First-principles data

MACE-MPA-0 (machine-learned potential) gives Ca2 Hf1 Ir4 Ti3 in C222 a lowest zone-center optical phonon frequency (negative if imaginary) of 68.89 1/cm.
PBEsol predicts that Al1 Hf2 V1 in P4/mmm has a lowest zone-center optical phonon frequency (negative if imaginary) of 103.6 1/cm, a spectral reflectance at 589 nm of 51.83 %, a refractive index at 589 nm of 4.536, an extinction coefficient κ (λ = 589 nm) of 2.649, a refractive index at 193 nm of 1.296 and an extinction coefficient κ (λ = 193 nm) of 2.089.
PBEsol gives Ag2 Ni1 W3 in P4/mmm a lowest zone-center optical phonon frequency (negative if imaginary) of 62.84 1/cm.
PBEsol gives Co1 Cs5 O2 S1 in P4/mmm a lowest zone-center optical phonon frequency (negative if imaginary) of 10.88 1/cm.
BLYP+D3(BJ) gives Cd3 S1 Se1 Te1 in Imm2 a lowest zone-center optical phonon frequency (negative if imaginary) of 23.51 1/cm.
HSEsol predicts that Ba2CoPtN in P4/mmm (remark: not the ground state; doubtful) has a lowest zone-center optical phonon frequency (negative if imaginary) of 48.55 1/cm.
PET-OMat-S (machine-learned potential) predicts that Cd2 Cu1 Ga1 Te4 in Pmn21 has a lowest zone-center optical phonon frequency (negative if imaginary) of 29.64 1/cm.
SevenNet-l3i5 (machine-learned potential) gives Pb3SiC in Cm (remark: doubtful: it relaxed to a cell whose proportions differ from the given one's by over 8%) a lowest zone-center optical phonon frequency (negative if imaginary) of 10.09 1/cm.